SiC (P6₃mc), C_i at the C-terminated core of the 90° Shockley partial of a basal-plane dislocation, 4H polytype, Burgers vector 1/3⟨1-100⟩, line along ⟨11-20⟩, glide plane (0001), core structure: glide set, with the single-period reconstruction, one defect per 12.3 Å of line | DFT-r2SCAN | distance of the lowest-energy site from the dislocation core centre, charge state 0 0.2 Å | excess Voronoi volume of its most stable site in the clean dislocation core, for charge state 0 -3.7 %
Ir (Fm-3m), Mg on Ir's site at the 1/2⟨110⟩ 60° dislocation, Burgers vector 1/2⟨110⟩, line along ⟨110⟩, glide plane (111), one defect per 8.1 Å of line | DFT-PBEsol | distance from the dislocation core center to the most stable site 3.6 Å
ZnO (P6₃mc), oxygen vacancy at the mixed (a+c) threading dislocation, b = (1/3)⟨11-23⟩, u = [0001], gliding on (11̄00), lowest-energy core of those found, linear defect density 1/(10.4 Å) | DFT-r2SCAN | distance of the lowest-energy site from the dislocation core centre, charge state +2 3.1 Å | excess Voronoi volume of its most stable site in the clean dislocation core, for charge state +2 -0.3 %